Computed values

amorphous phase of InGaZnO4 (3 K/ps quench), O atom (bonded to 1 Ga and 3 Zn; 3.68 Å from the defect) at an O vacancy holding two H (charge 0; as two H on metals; the missing O was bonded to 2 In and 1 Zn; nearest metals In at 2.0 Å, In at 2.1 Å, Zn at 2.2 Å, Ga at 2.9 Å and Zn at 3.3 Å) by HSE06 on r²SCAN geometries (remark: such values missed their lab check; a learned potential made the glass; the sign means little, as η is near 1) => quadrupole coupling C_Q of ¹⁷O -3.27 MHz